B3LYP-D4/C-PCM with 12 explicit outer waters predicts that the uncharged aqueous species [ZrBr(OH)$_{3}$(H$_{2}$O)$_{2}$] (octahedrally coordinated, singlet spin state) has a Zr–Br bond length (avg.) of 2.818 Å, a mean zirconium–oxygen distance for coordinated OH⁻ of 2.003 Å, an average Zr–O distance to the coordinated water molecules of 2.300 Å, a number of H-bonds donated by the solute to the outer waters of 6 and a number of H-bonds accepted from outer-shell waters of 4.